With HISS+SOC, we obtain for the (010) surface of Ag2CdSiSeTe3 (Cm) (13.1 Å film) (remark: doubtful: it includes the strain energy of another functional's geometry) a γ_surf of 0.37 J m⁻². With HSE06+D3, we obtain for diindium pentatelluride (In₂Te₅) (C2/m) a mean separation ⟨d⟩ between tellurium and its 3 closest neighbors of 2.913 Å. With HSE06 hybrid DFT, we obtain for TaRh₃(0001) (P6₃/mmc) (8.8 Å film) a WF of 4.72 eV. Calculations on Cm₃CdO₄ (Pm3̄m) with DFT (PBEsol) (remark: not the ground state) yield a volume per atom of 14.8 Å³ per atom. With DFT (PBEsol), we obtain for YScIrZn(1 1 0) (F4̄3m) (9.5 Å film) a γ_surf of 1.23 J m⁻². With r2SCAN meta-GGA, we obtain for BaZn₃Ga(1 0 0) (I4mm) (4.5 Å film) a γ_surf of 0.80 J m⁻². With r2SCAN meta-GGA, we obtain for Pb₂SnSTe₂ (P3̄m1) a volume per atom of 31.1 Å³ per atom. Calculations on WMn₂Ga(1 1 0) (Fm3̄m) (8.3 Å film) with r2SCAN meta-GGA yield a density of electronic states g(E) within roughly 0.2 eV on either side of the Fermi level of 0.550 states/eV per atom, a spin polarization near the Fermi level of 6.91 % and a maximum atom-resolved spin moment of 3.741 μ_B. Calculations on NaSnF₂Br(0 1 0) (P2₁/m) (4.0 Å film) with HSE12s yield an E_vac − E_CBM of 1.66 eV. With r2SCAN meta-GGA, we obtain for a neutral Si vacancy in LiTiIrSi (F-43m) (64-atom cell) a total spin moment per cell of 2 μ_B and a maximum atom-resolved spin moment of 0.150 μ_B. With r2SCAN meta-GGA, we obtain for Mn-site vanadium in CrMnAs (P4/nmm) (1 in 8) a density of electronic states g(E) within roughly 0.4 eV on either side of the Fermi level of 0.651 states/eV per atom, a spin polarization near the Fermi level of -6.85 %, a total spin moment per cell of 0.979 μ_B and a maximum atom-resolved spin moment of 3.490 μ_B. With r2SCAN meta-GGA, we obtain for K2AgSb (Cmcm) a ΔE_f of -0.51 eV per atom.